orthorhombic FeRhAs2 (Pmn2_1, no. 31); HSE06; calculated electronic band gap 0.00 eV
rhombohedral SrPb2V2O8 (R-3m, no. 166); HSE06; atomic volume 14.5 Å^3/atom
monoclinic Sr2SnF8 (C2/m, no. 12), antimony at the tin position (Sb_Sn), 1/4 substitution; PET-OMat-S (machine-learned potential); substitution energy 1.71 eV
orthorhombic BaPdS2(110) surface (Cmcm, no. 63), 5.7 Å slab; HSEsol; calculated electronic band gap 1.71 eV
monoclinic Zr3CoSi3 (C2/m, no. 12), hafnium at the zirconium position (Hf_Zr) (7-fold site), 1/18 substitution; PBEsol; electronic DOS in a window of about ±0.4 eV centered on the Fermi energy 0.546 states/eV per atom
YZnRhGe2 (I-4m2), (100) surface, 4.0 Å film; AM05; electronic DOS in a window of about ±0.2 eV centered on the Fermi energy 0.507 states/eV per atom
Cd2Zn3STe4 (Cm), neutral S vacancy, 40-atom cell, from the pure elements; PBEsol; defect formation enthalpy ΔHf 2.32 eV
hexagonal V4InC2As (P-6m2, no. 187); PET-OMat-S (machine-learned potential) (remark: without LO-TO splitting); highest Γ-point phonon frequency 647 cm⁻¹
Nb3Ru (Immm), (100) surface, 9.6 Å film; HSE06; work function 4.00 eV
monoclinic Pd3Cu7(100) surface (C2/m, no. 12), 6.4 Å slab; PBEsol (remark: doubtful); electronic DOS in a window of about ±0.2 eV centered on the Fermi energy 0.342 states/eV per atom
RhGa4 (P-421c), (001) surface, 9.7 Å film; HSE06; work function 4.42 eV
tetragonal HfCuAl5 (P4/mmm, no. 123), neutral copper antisite on the hafnium site (Cu_Hf), cell size N_atoms = 28; optB88-vdW; electronic DOS in a window of about ±0.4 eV centered on the Fermi energy 0.379 states/eV per atom
SrAuBi (P63mc), neutral Bi vacancy, 24-atom cell, from the pure elements; r2SCAN (remark: doubtful); defect formation enthalpy ΔHf 2.11 eV
trigonal HfNi2As2(11-20) surface (P-3m1, no. 164), 3.9 Å slab; r2SCAN; work function 4.76 eV
GaB4P4Sb (I-4), neutral P vacancy, 30-atom cell, from the pure elements; PBEsol; defect formation enthalpy ΔHf 4.50 eV
rhombohedral CsLuTe2 (R-3m, no. 166); r2SCAN; calculated largest spacing between adjacent energy levels near the Fermi level 1.651 eV; calculated energy of the lowest unoccupied state relative to the highest occupied state 1.651 eV
tetragonal Mg5IrPt4 (P4/mmm, no. 123), neutral magnesium antisite on the platinum site (Mg_Pt) (next to 8 Mg and 6 Pt), cell size N_atoms = 40; r2SCAN; maximum atomic displacement in the host lattice 0.119 Å
HfZr2PtTe8 (P3m1), Bi substituting for Te (site 3 of 8), 1 in 32; HSE06+D3(BJ) (remark: doubtful); electronic DOS in a window of about ±0.4 eV centered on the Fermi energy 0.206 states/eV per atom
NbWS2Te2, nanosheet; HISS; electronic DOS in a window of about ±0.4 eV centered on the Fermi energy 0.403 states/eV per atom
monoclinic Hf9Se2S16 (C2/m, no. 12), pair in the middle configuration; HSE06+D3; minimum Se–Se separation 5.069 Å
HgBi2 (P-3m1), (10-10) surface, 11.7 Å film; r2SCAN+D3(BJ)+SOC; work function 4.04 eV
monoclinic GaAl5As3Sb3 (Pm, no. 6), neutral missing antimony atom (V_Sb) (site 3 of 3), 24 atoms per supercell, pure elements as reference; HSE06 (remark: doubtful: it includes the strain energy of another functional's geometry); defect formation enthalpy ΔHf 3.74 eV
tetragonal TiCo8 (I4/mmm, no. 139); SevenNet-0 (machine-learned potential); second-order elastic constant C44 101.7 GPa; highest phonon frequency at q = 0 for the cell used in the calculation 246.6 cm⁻¹; Poisson's ratio (Voigt–Reuss–Hill average) 0.295; longitudinal acoustic velocity (polycrystalline average) 5.148 km s⁻¹; speed of sound (shear waves, polycrystal) 2.777 km s⁻¹; Debye temperature ΘD from the average sound velocity 413.7 K
orthorhombic HfO2(100) surface (Pmn2_1, no. 31), 3.4 Å slab; HSE06; electron affinity (EA) 2.59 eV [experimental value: HfO2 (phase not stated): electron affinity 2.7 eV]
monoclinic Si2CN4 (Pc, no. 7), niobium at the silicon position (Nb_Si), 1/8 substitution; r2SCAN-L; net spin magnetization integrated over the cell 1 Bohr magnetons; largest single-site spin moment (m_max) 0.721 Bohr magnetons
monoclinic La2ScInO6 (P2_1/c, no. 14), lead at the indium position (Pb_In), 1/4 substitution; PBEsol; substitution energy 2.85 eV
hexagonal HfNiAl(10-10) surface (P-62m, no. 189), 17.7 Å slab; r2SCAN; work function 3.95 eV
trigonal Ba2Ag (P31m, no. 157), neutral missing barium atom (V_Ba) (4-fold site), cell size N_atoms = 27; LDA; electronic DOS in a window of about ±0.4 eV centered on the Fermi energy 1.020 states/eV per atom
monoclinic V2IrCoGe2 (Pm, no. 6), palladium at the iridium position (Pd_Ir) (site 3 of 4), 1/8 substitution; r2SCAN; unit-cell parameter a 6.929 Å; unit cell dimension b 3.975 Å; lattice parameter c 13.23 Å; average distance from the dopant site to its 8 nearest neighbors 2.510 Å; relative change in mean atomic volume -0.006 %
tetragonal ordered Sr0.8Ca0.2O (I4/m, no. 87), yttrium at the calcium position (Y_Ca), 1/4 substitution; AM05 (remark: doubtful: it includes the strain energy of another functional's geometry); substitution energy 0.03 eV
ordered PtS0.75Se1.25, antimony at the platinum position (Sb_Pt) (site 3 of 4) in a sheet, 1/12 substitution; r2SCAN+rVV10 (remark: doubtful); work function 4.53 eV
tetragonal Y2Ni4Ge3Si (P-4m2, no. 115); r2SCAN; electronic DOS in a window of about ±0.4 eV centered on the Fermi energy 0.501 states/eV per atom